Simulation summary

| Crystal | Symmetry | System | Functional | Remark | Result |
|---|---|---|---|---|---|
| C2 Nb1 Ta1 | No. 166 | - | PBE | - | E$_{f}$ -0.6 eV atom⁻¹ |
| LuIn3O6 | Cm | - | LAK | doubtful: it includes the strain energy of another functional's geometry | E$_{f}$ -2.4 eV atom⁻¹ |
| C1 In1 Sc1 V1 | No. 187 | - | PET-OMat-S (machine-learned potential) | - | E$_{f}$ -0.5 eV atom⁻¹ |
| Pb3HfNb2O9 | Cmmm | +1.2% biaxial strain in the (001) plane | r²SCAN | - | atomic volume 14 Å³/atom |
| strontium nitride chloride | No. 166 | -4.5% biaxial strain in the (0001) plane | LAK | - | theoretical energy band gap 2.2 eV |
| Nb2 O10 Ta1 V1 | No. 81 | -3.6% biaxial strain in the (001) plane, other dimensions held | PBEsol | - | theoretical energy band gap 2.4 eV |
| YFeF6 | P42/m | - | PBE+U | - | E$_{f}$ -3.5 eV atom⁻¹ |
| Al1 B7 N8 | No. 8 | +3% biaxial strain in the (001) plane | PBE | - | longest Al–neighbour distance in the first coordination sphere 1.839 Å; (001) out-of-plane strain -0.840 % |
| Pb2 Si3 | No. 12 | - | PBEsol | - | theoretical energy band gap 0.0 eV |
| Ag1 Al1 Cs2 F6 | No. 225 | - | rev-vdW-DF2 | doubtful | harmonic mean of the directional hole effective masses 6.541 m₀ |
| Ge2Bi2SeTe4 | Cm | - | PBEsol | - | average distance from the Bi site to its 6 nearest neighbors 3.070 Å |
| Al6 Ba1 Hf1 Ni4 | No. 191 | - | SevenNet-0 (machine-learned potential) | without LO-TO splitting | maximum zone-center phonon frequency (no LO-TO splitting) 477 cm⁻¹ |